Formula, Symmetry, Theory, Net moment [μB/atom]
intermetallic HfNiPdZn, "P4/nmm, #129", r2SCAN, 0.00
LiClO4, "Pnma, #62", r2SCAN, 0.00
KBa2CuO3, P4/mmm, PBE, 0.00
potassium chromium oxide (KCrO2), "P63/mmc, #194", r2SCAN, 0.00
Ge4SbTe5, I4/m, r²SCAN+D4, 0.00
ordered In0.2Al0.8P, "R3m, #160", r2SCAN, 0.00
cesium ruthenium chloride (CsRuCl3), "Pm-3m, #221", r²SCAN+rVV10, 0.33
cesium silver telluride (Cs3AgTe2), "R-3m, #166", r²SCAN+rVV10, 0.00